a shorted capacitor of polar (Pca21) Hf0.5Zr0.5O2 (001) between Ti-ended TiN(111) electrodes, 8 cation planes thick, ordered alloy, rock-salt TiN strained to fit the film, abrupt single-domain model, polarization counted from cubic fluorite, with Ru in place of the metal of the electrode's first plane at its top interface, polarized toward the top interface, at the interface that the polarization points toward by r2SCAN+rVV10 (remark: not checked against measurements; the film reconstructed here) => 2D density of O(film)···Ru(electrode) close contacts 6.3 per nm², shortest O(film)–Ru(electrode) distance 2.13 Å, average O(film)–Ru(electrode) contact distance 2.25 Å, 2D density of Zr(film)···Ru(electrode) close contacts 13.9 per nm², shortest Zr(film)–Ru(electrode) distance 2.64 Å, average Zr(film)–Ru(electrode) contact distance 3.22 Å
Si-N bond breaking by acid hydrolysis (H3O⁺ in water, Si3N4 cluster model Si(OH)3-NHSiH3), 6 additional explicit H₂O, etchant at 1 mol L⁻¹, associative reaction path by LC-ωPBE-D3(BJ)/SMD//B3LYP-D4 (remark: this method missed its lab check; the change with temperature is unreliable; ωB97M-V's Si-N barriers are far below those from measured etch rates) => base-10 logarithm of the per-bond Eyring rate in s⁻¹ at 80 °C and an etchant concentration of 1 mol L⁻¹ 5.1, base-10 logarithm of the per-bond Eyring rate in s⁻¹ at 160 °C and an etchant concentration of 1 mol L⁻¹ 4.6